Simulation summary

formula & space group & case & functional & remark & computed band gap [eV] \\
\hline
LaRuFeSi$_2$ & I$\bar{4}$m2 & (100) facet, 6.2 Å film & PBEsol+DMFT & - & 0.00 \\
RhGeTe & Pbca & (100) facet, 9.5 Å film & HSE & - & 0.44 \\
BaLa$_3$ & - & (11$\bar{2}$0) slab, about 11 Å thick, with Sr for the outermost Ba & HSE12s & - & 0.00 \\
Hf$_2$ZrSSe$_3$Te$_2$ & Cm & - & HSE06+D3(BJ) & - & 0.42 \\
Y$_2$V$_2$O$_7$ & C2/m & - & optPBE-vdW & - & 0.28 \\
CaZnSbH & R3m & - & mBEEF & - & 0.64 \\
Bi2SSe2 & Pnma & - & HSE & - & 1.65 \\
CmCl3 & P63/m & (10-10) surface, 12.7 Å film & HSE & - & 5.32 \\
Pd5Au7 & C2/m & - & mBEEF & - & 0.00 \\
ZrCuAl & P-6m2 & (11-20) surface, 4.2 Å film & r2SCAN+SOC & - & 0.00 \\
Pb3SeTe2 & Immm & (001) surface, 20.1 Å film & HSE & - & 0.67 \\
NiNbO$_4$ & I4$_1$md & (110) facet, 9.3 Å film & HISS & - & 1.76 \\
Sc$_2$PdAg & Fm$\bar{3}$m & (110) facet, 7.0 Å film & GGA-PBEsol & - & 0.00 \\
InGa$_3$N$_2$As$_2$ & P3m1 & (11$\bar{2}$0) facet, 7.2 Å film & HSE & - & 1.20 \\
AgCu$_9$ & P4/mmm & (101) facet, 5.1 Å film & HSEsol & - & 0.00 \\
La3Pd2Sn4 & C2/m & - & SOGGA & - & 0.00 \\
KAlS$_2$ & C2/c & (001) facet, 5.1 Å film & MS-PBEl & doubtful: the cells may differ in a second way, such as a distortion that only some of them made, so their differences needn't come from the stated change & 3.46 \\
TiMo4 & R-3m & (0001) surface, 9.1 Å film & HSE & - & 0.00 \\
V$_8$Co & I4/mmm & (110) facet, 6.2 Å film & HSE & - & 0.00 \\
AlB$_2$P$_2$As & C2 & (100) facet, 10.3 Å film & GGA-PBEsol & - & 0.43 \\
NbPt$_4$Pd$_2$ & C2/m & - & HSE12 & - & 0.00 \\
In$_3$Ga$_2$As$_4$Sb & R3m & - & DFT-LDA & - & 0.00 \\
ScZr$_2$Zn$_6$ & P6/mmm & - & vdW-DF2 & - & 0.00 \\
La2Ni4P3 & I-4m2 & (100) surface, 5.9 Å film & HSE & - & 0.00 \\